Computed values

trigonal Ba3In2WO9 in #164 by r2SCAN => length of lattice vector a 5.891 Å, c-axis lattice parameter 7.215 Å, mass per unit volume 7.424 g/cm^3, avg. NN distance rNN 2.168 Å
Cs4Cu4Te3Se in Cm, -1.5% uniaxial strain along [100] by r2SCAN => length of lattice vector a 11.46 Å, lattice parameter b 10.56 Å, c-axis lattice parameter 8.582 Å, mass per unit volume 4.231 g/cm^3, avg. NN distance rNN 2.846 Å, shortest Se–neighbor distance in the first coordination shell 2.270 Å
trigonal Mg2ZnAs2 in #156 by r2SCAN => length of lattice vector a 4.140 Å, c-axis lattice parameter 6.743 Å, mass per unit volume 4.377 g/cm^3, avg. NN distance rNN 2.608 Å
trigonal ScZrN in #156 by PBEsol => length of lattice vector a 3.217 Å, c-axis lattice parameter 5.304 Å, mass per unit volume 5.247 g/cm^3, avg. NN distance rNN 2.219 Å
monoclinic KRbLaYTe4 in #10 by HSE06 => length of lattice vector a 7.986 Å, lattice parameter b 4.611 Å, c-axis lattice parameter 8.803 Å, mass per unit volume 4.638 g/cm^3, avg. NN distance rNN 3.263 Å, β (conventional cell) 107.6 degrees
trigonal TaSiGe in #153 by r2SCAN => length of lattice vector a 4.875 Å, c-axis lattice parameter 6.649 Å, mass per unit volume 10.26 g/cm^3, avg. NN distance rNN 2.612 Å
tetragonal LaNiPdAs2 in #119, +1.5% biaxial strain in the (110) plane by PBEsol => length of lattice vector a 4.197 Å, c-axis lattice parameter 10.33 Å, mass per unit volume 8.284 g/cm^3, avg. NN distance rNN 2.605 Å, shortest Pd–neighbor distance in the first coordination shell 2.455 Å, distance from Pd to its farthest first-shell neighbor 2.455 Å
monoclinic ScIn4GaN6 in #12 by HSE06 => length of lattice vector a 16.69 Å, lattice parameter b 3.215 Å, c-axis lattice parameter 5.583 Å, mass per unit volume 7.726 g/cm^3, avg. NN distance rNN 2.241 Å, β (conventional cell) 109.2 degrees